Calculated properties

compound, case, theory, remark, result
bulk GaSb (F-43m) in which Si substitutes for 6.25% of the Sb (N_Si = 1.1×10²¹ cm⁻³), "periodically arranged neutral impurities, cell dimensions from r2SCAN+rVV10 for the undoped crystal, no spin-orbit interaction", TASK on r2SCAN geometries, the same calculation in HSE06 missed its lab check, "increase in the optical gap ΔEg,opt 0.746 eV; hole optical mass 0.338 m0; unscreened plasma energy ħω_p 2.12 eV"
"F-doped MgZnO2 (Pmc2₁), 6.25% F_O, 2.6×10²¹ cm⁻³", "ordered alloy, periodic array of neutral dopants, site beside 2 Mg and 2 Zn, at the undoped r2SCAN lattice, site symmetry m, no spin-orbit coupling", HSE06 on r2SCAN geometries, "this method missed its lab check; another form is close in energy, and other methods may prefer it", "Burstein–Moss shift of the undoped host at the same electron concentration in the rigid-band approximation 1.617 eV; m*e,opt of the undoped host in the RBA at matched carrier density 0.575 m0; unscreened plasmon energy of the undoped host at matched electron density in the rigid-band approximation (RBA) 2.52 eV"
"rutile GeO2:Sb (P42/mnm) with Sb_Ge on 4.17% of Ge sites, 1.5×10²¹ cm⁻³", "neutral dopants on a regular lattice, r2SCAN cell of the dopant-free crystal, SOC off", LAK on r2SCAN geometries, the same calculation in HSE06 missed its lab check, "Burstein–Moss shift of the undoped host at the same electron concentration in the rigid-band approximation 1.502 eV; m*e,opt of the undoped host in the RBA at matched carrier density 0.490 m0; unscreened plasmon energy of the undoped host at matched electron density in the rigid-band approximation (RBA) 2.05 eV"
"InGaZnO4:B (R3m, 25% substitution on the Zn site, [B] = 3.1×10²¹ cm⁻³)", "Ga and Zn ordered into separate layers, periodic C1h impurity centers in the neutral charge state, lattice vectors from r2SCAN before doping, SOC off", LAK on r2SCAN geometries, "the same calculation in HSE06 missed its lab check; the host is distorted throughout the cell; another form is close in energy, and other methods may prefer it", "Burstein–Moss shift of the undoped host at the same electron concentration in the rigid-band approximation 1.960 eV; m*e,opt of the undoped host in the RBA at matched carrier density 0.646 m0; unscreened plasmon energy of the undoped host at matched electron density in the rigid-band approximation (RBA) 2.56 eV"
bulk ZnTe (F-43m) in which I substitutes for 6.25% of the Te (N_I = 1.1×10²¹ cm⁻³), "periodically arranged neutral impurities, cell dimensions from r2SCAN+rVV10 for the undoped crystal, no spin-orbit interaction", HSE06 on r2SCAN geometries, this method missed its lab check, "Burstein–Moss shift of the undoped host at the same electron concentration in the rigid-band approximation 0.815 eV; m*e,opt of the undoped host in the RBA at matched carrier density 0.276 m0; unscreened plasmon energy of the undoped host at matched electron density in the rigid-band approximation (RBA) 2.35 eV"
bulk ZnTe (F-43m) in which Sb substitutes for 6.25% of the Te (N_Sb = 1.1×10²¹ cm⁻³), "periodically arranged neutral impurities, cell dimensions from r2SCAN+rVV10 for the undoped crystal, no spin-orbit interaction", LAK on r2SCAN geometries, the same calculation in HSE06 missed its lab check, "increase in the optical gap ΔEg,opt 0.268 eV"
"Li-doped ZnTe (F-43m, 5.6×10²⁰ cm⁻³, 3.12% of Zn sites substituted)", "periodically arranged neutral impurities, cell dimensions from r2SCAN+rVV10 for the undoped crystal, no spin-orbit interaction", LAK on r2SCAN geometries, the same calculation in HSE06 missed its lab check, "increase in the optical gap ΔEg,opt 0.300 eV; hole optical mass 0.542 m0; unscreened plasma energy ħω_p 1.19 eV"
"Se-doped GaSb (F-43m, 2.7×10²⁰ cm⁻³, 1.56% of Sb sites substituted)", "periodically arranged neutral impurities, cell dimensions from r2SCAN+rVV10 for the undoped crystal, no spin-orbit interaction", TASK on r2SCAN geometries, the same calculation in HSE06 missed its lab check, "Burstein–Moss shift of the undoped host at the same electron concentration in the rigid-band approximation 0.464 eV; m*e,opt of the undoped host in the RBA at matched carrier density 0.160 m0; unscreened plasmon energy of the undoped host at matched electron density in the rigid-band approximation (RBA) 1.54 eV"